Simulation summary

Compound; Symmetry; Theory; Result; measured
C₆H₁₅Cu₆NS₅; No. 2; r2SCAN+rVV10 shifted to the HSE06 gap; "refractive index at 589 nm (at 27° from c) 2.18; refractive index at 589 nm (at 42° from a) 2.20; refractive index at 589 nm (at 17° from b) 2.29"; -
YbB₄O₇; No. 31; r2SCAN shifted to the HSE06 gap; "refractive index at 589 nm (along a) 1.75; refractive index at 589 nm (along b) 1.74; refractive index at 589 nm (along c) 1.74"; -
Na3MnCr3S8; R-3m; r2SCAN shifted to the HSE06 gap; "refractive index at 589 nm (across c) 3.31; refractive index at 589 nm (along c) 2.70"; -
MgMo2O4; Cm; r2SCAN+U shifted to the HSE06 gap; "refractive index at 589 nm (at 11° from c) 2.34; refractive index at 589 nm (along b) 2.38; refractive index at 589 nm (at 19° from a) 2.47"; -
C9H11ClN4; P-1; r2SCAN+rVV10 shifted to the HSE06 gap; "refractive index at 589 nm (at 24° from b) 1.53; refractive index at 589 nm (at 20° from a) 1.76; refractive index at 589 nm (at 35° from c) 2.14"; -
Ca₂SiO₄; No. 11; r2SCAN shifted to the HSE06 gap; "refractive index at 589 nm (along b) 1.70; refractive index at 589 nm (at 43° from a) 1.72; refractive index at 589 nm (at 24° from c) 1.74"; Ca2SiO4 (phase not stated): refractive index = 1.724 (at 589 nm, in the basal plane, uniaxial positive form)
RbTlCuCl₄; No. 11; r2SCAN+rVV10 shifted to the HSE06 gap; "refractive index at 589 nm (perpendicular to the bc plane) 1.92; refractive index at 589 nm (along c) 2.24; refractive index at 589 nm (along b) 2.51"; -
TlCdPS₄; No. 11; r2SCAN+rVV10 shifted to the HSE06 gap; "refractive index at 589 nm (nearly perpendicular to the bc plane) 2.63; refractive index at 589 nm (along b) 2.64; refractive index at 589 nm (at 9° from c) 2.78"; -
MgCr2F12; P-1; r2SCAN+U+rVV10 shifted to the HSE06 gap; "refractive index at 589 nm (nearly perpendicular to the ab plane) 1.81; refractive index at 589 nm (nearly perpendicular to the bc plane) 1.84; refractive index at 589 nm (at 9° from b) 1.87"; -
LiBaBi; No. 194; r2SCAN shifted to the HSE06 gap with spin–orbit coupling; "refractive index at 589 nm (across c) 3.88; refractive index at 589 nm (along c) 4.39"; -
Be2FeF6; C2/c; r2SCAN+U shifted to the HSE06 gap; "refractive index at 589 nm (along b) 1.40; refractive index at 589 nm (at 34° from c) 1.40; refractive index at 589 nm (at 15° from a) 1.41"; -
LaNpO₄(OH)₂; No. 2; r2SCAN shifted to the HSE06 gap with spin–orbit coupling; "refractive index at 589 nm (at 60° from c) 1.83; refractive index at 589 nm (at 26° from a) 2.09; refractive index at 589 nm (at 53° from c) 2.12"; -
ordered Ba₀.₅Sr₀.₅Te; No. 123; r2SCAN shifted to the HSE06 gap with spin–orbit coupling; "refractive index at 589 nm (across c) 2.55; refractive index at 589 nm (along c) 2.54"; -
KLiFeCl₅; No. 15; r2SCAN+U+rVV10 shifted to the HSE06 gap; "refractive index at 589 nm (at 13° from a) 1.79; refractive index at 589 nm (along b) 1.82; refractive index at 589 nm (at 33° from c) 1.86"; -
CoTe₂O₅; No. 62; r2SCAN+U shifted to the HSE06 gap; "refractive index at 589 nm (along a) 2.19; refractive index at 589 nm (along b) 2.25; refractive index at 589 nm (along c) 2.11"; -
PdGeTe3; C2/m; r2SCAN+rVV10 shifted to the HSE06 gap; "refractive index at 589 nm (at 7° from a) 3.23; refractive index at 589 nm (nearly perpendicular to the ab plane) 4.50; refractive index at 589 nm (along b) 5.19"; -
Rb(HF)(H2PO4); Pna21; r2SCAN shifted to the HSE06 gap; "refractive index at 589 nm (along a) 1.48; refractive index at 589 nm (along b) 1.49; refractive index at 589 nm (along c) 1.47"; -
NaCu3Te2; R-3m; r2SCAN shifted to the HSE06 gap; "refractive index at 589 nm (across c) 3.62; refractive index at 589 nm (along c) 3.61"; -
CsIrTe₂; No. 160; r2SCAN+rVV10 shifted to the HSE06 gap; "refractive index at 589 nm (across c) 5.07; refractive index at 589 nm (along c) 3.40"; -
Na₂MnCr₂Se₆; No. 12; r2SCAN shifted to the HSE06 gap; "refractive index at 589 nm (along c) 2.91; refractive index at 589 nm (perpendicular to the bc plane) 3.46; refractive index at 589 nm (along b) 3.48"; -
Rb₃Li₂VF₉; No. 12; r2SCAN+U shifted to the HSE06 gap; "refractive index at 589 nm (at 24° from a) 1.49; refractive index at 589 nm (along b) 1.50; refractive index at 589 nm (at 25° from c) 1.51"; -
BiSbTeO₆; No. 163; r2SCAN shifted to the HSE06 gap; "refractive index at 589 nm (across c) 2.58; refractive index at 589 nm (along c) 2.57"; -
C16H20FeLiN; P-1; r2SCAN+rVV10 shifted to the HSE06 gap; "refractive index at 589 nm (at 27° from c) 1.72; refractive index at 589 nm (at 19° from b) 1.74; refractive index at 589 nm (at 30° from a) 1.84"; -
TaO₂Br; No. 63; r2SCAN+rVV10 shifted to the HSE06 gap; "refractive index at 589 nm (along a) 2.40; refractive index at 589 nm (along b) 2.25; refractive index at 589 nm (along c) 2.32"; -
Ca₃BeON₂; No. 123; r2SCAN shifted to the HSE06 gap; "refractive index at 589 nm (across c) 2.15; refractive index at 589 nm (along c) 2.39"; -
Na2Ag2ThS4; C2/m; r2SCAN shifted to the HSE06 gap; "refractive index at 589 nm (perpendicular to the ab plane) 2.37; refractive index at 589 nm (along b) 2.50; refractive index at 589 nm (along a) 2.57"; -
Ca₂IClF₂; No. 99; r2SCAN+rVV10 shifted to the HSE06 gap; "refractive index at 589 nm (across c) 1.89; refractive index at 589 nm (along c) 1.83"; -
C₂₆H₁₈N₆O₁₂; No. 2; r2SCAN+rVV10 shifted to the HSE06 gap; "refractive index at 589 nm (at 48° from a) 1.50; refractive index at 589 nm (at 11° from c) 2.06; refractive index at 589 nm (at 43° from a) 2.29"; -
TlTaCl₆; No. 15; r2SCAN+rVV10 shifted to the HSE06 gap; "refractive index at 589 nm (along b) 2.17; refractive index at 589 nm (at 24° from c) 2.20; refractive index at 589 nm (at 13° from a) 2.22"; -
TeSe₅; No. 5; r2SCAN+rVV10 shifted to the HSE06 gap; "refractive index at 589 nm (along a) 3.93; refractive index at 589 nm (along b) 4.03; refractive index at 589 nm (along c) 5.28"; -
TlPuV2O8; C2/m; r2SCAN shifted to the HSE06 gap; "refractive index at 589 nm (at 19° from a) 2.10; refractive index at 589 nm (along b) 2.11; refractive index at 589 nm (at 17° from c) 2.16"; -
C₁₈H₈S₆; No. 14; r2SCAN+rVV10 shifted to the HSE06 gap; "refractive index at 589 nm (at 24° from a) 2.38; refractive index at 589 nm (along b) 3.81; refractive index at 589 nm (at 32° from c) 4.00"; -